| compound | space group | system | method | remark | result | observed |
|---|---|---|---|---|---|---|
| CoPt2Cu | Pmmm, No. 47 | - | r²SCAN | - | magnetic moment 0.67 μB per atom | - |
| MoSSe | P-6m2, No. 187 | point defect Cl_S, 1-in-8 replacement | PET-OMAD-S+D3(BJ) (machine-learned potential) | - | substitution energy 0.81 eV | - |
| Al8Se5S3 | P3m1, No. 156 | point defect Zn_Al (site 5 of 8), 1-in-24 replacement | PBE+D3(BJ) | doubtful | net spin moment of the cell 0.125 μB; largest spin moment on one atom 0.012 μB | - |
| NbW3S4Se4 | Cm, No. 8 | two-dimensional crystal, 1-layer | r²SCAN+D3(BJ) | - | formation energy -0.78 eV per atom | - |
| beta-thorium tetrachloride | - | point defect V_Cl^0, 30-atom simulation cell, Cl-rich chemical potentials | PBEsol | - | formation energy 3.60 eV | - |
| ZrSe3 (zirconium triselenide) | P2_1/m, No. 11 | two-dimensional crystal, layer count 2 | optB88-vdW | doubtful | density of states within about 0.2 eV of the Fermi level 0.088 states/eV per atom | - |
| AgCu3O2 | R-3m, No. 166 | - | PBEsol+U+D3 | - | electron effective mass 0.94 electron masses | - |
| AlBN2 | P3m1, No. 156 | (11-20) slab, slab thickness = 4.3 Å | PBEsol | - | ionization energy 4.98 eV | - |
| TiO2(B) | C2/m | (100) surface, 17.5 Å film | PBEsol | - | surface energy 0.83 J/m² | TiO2 (rutile, P42/mnm): mean surface energy = 2.2 J/m² (surface enthalpy) |
| RhGe (rhodium germanide) | Pnma, No. 62 | (100) slab, slab thickness = 11.3 Å | PBE | doubtful: it includes the strain energy of another functional's geometry | surface energy 1.94 J/m² | - |
| RuPdZnPb | P4mm | (110) surface, 9.1 Å film | rev-vdW-DF2 | - | work function 4.53 eV | - |
| IrPd2NiGe2 | P-4m2, No. 115 | (001) slab, slab thickness = 19.1 Å | optB88-vdW | - | work function 4.82 eV | - |